Formula & Space group & Functional & Result \\
\hline
CaPtGe2Si & I4mm & r²SCAN & interband ε2 (0.5 eV) 40; interband ε2 (0.75 eV) 41; interband ε2 (1 eV) 35; interband ε2 (1.25 eV) 30; interband ε2 (1.5 eV) 23; interband ε2 (2 eV) 13 \\
Cu$_2$Hf$_3$Pt & P-3m1 & r²SCAN & interband ε2 (3 eV) 6.8; interband ε2 (5 eV) 10 \\
Ag$_4$Mg$_2$ScY & R-3m & r²SCAN & interband ε2 (0.5 eV) 93; interband ε2 (0.75 eV) 35; interband ε2 (1 eV) 17; interband ε2 (1.25 eV) 11; interband ε2 (1.5 eV) 8.8; interband ε2 (2 eV) 6.9 \\
Ga$_8$Sr$_3$Zn$_3$ & Immm & r²SCAN & interband ε2 (3 eV) 16; interband ε2 (5 eV) 4.4 \\
Y5Ni2As & I4/mcm & r²SCAN & interband ε2 (0.5 eV) 67; interband ε2 (0.75 eV) 44; interband ε2 (1 eV) 34; interband ε2 (1.25 eV) 30; interband ε2 (1.5 eV) 22; interband ε2 (2 eV) 15 \\
IrMoNi$_2$ & Pnma & r²SCAN & interband ε2 (3 eV) 30; interband ε2 (5 eV) 9.2 \\
Zn2Pt2O7 & Fd-3m & r²SCAN & interband ε2 (0.5 eV) 19; interband ε2 (0.75 eV) 12; interband ε2 (1 eV) 5.0; interband ε2 (1.25 eV) 5.0; interband ε2 (1.5 eV) 3.2; interband ε2 (2 eV) 2.3 \\
Ag$_2$CuZn$_5$ & I4/mmm & r²SCAN & interband ε2 (3 eV) 13; interband ε2 (5 eV) 3.5 \\
IrRh$_2$Sc$_3$ & P-3m1 & r²SCAN & interband ε2 (0.5 eV) 103; interband ε2 (0.75 eV) 79; interband ε2 (1 eV) 43; interband ε2 (1.25 eV) 27; interband ε2 (1.5 eV) 20; interband ε2 (2 eV) 9.5 \\
B$_2$Ru$_3$Tm & P6/mmm & r²SCAN & interband ε2 (3 eV) 15; interband ε2 (5 eV) 8.3 \\
Hf$_6$NbZr & Amm2 & r²SCAN & interband ε2 (3 eV) 15; interband ε2 (5 eV) 7.9 \\
ordered Cu$_2$Ga$_{0.5}$Al$_{0.5}$ & C2/m & r²SCAN & interband ε2 (0.5 eV) 41; interband ε2 (0.75 eV) 34; interband ε2 (1 eV) 21; interband ε2 (1.25 eV) 15; interband ε2 (1.5 eV) 13; interband ε2 (2 eV) 14 \\
Nb6RhSb & Pm-3 & r²SCAN & interband ε2 (3 eV) 17; interband ε2 (5 eV) 10 \\
ScMnP & P-62m & r²SCAN & interband ε2 (3 eV) 11; interband ε2 (5 eV) 8.1 \\
NiP$_2$Zr$_3$ & Pnma & r²SCAN & interband ε2 (0.5 eV) 50; interband ε2 (0.75 eV) 32; interband ε2 (1 eV) 29; interband ε2 (1.25 eV) 25; interband ε2 (1.5 eV) 23; interband ε2 (2 eV) 18 \\
NiRhGe & Pnma & r²SCAN & interband ε2 (0.5 eV) 54; interband ε2 (0.75 eV) 45; interband ε2 (1 eV) 32; interband ε2 (1.25 eV) 24; interband ε2 (1.5 eV) 28; interband ε2 (2 eV) 19 \\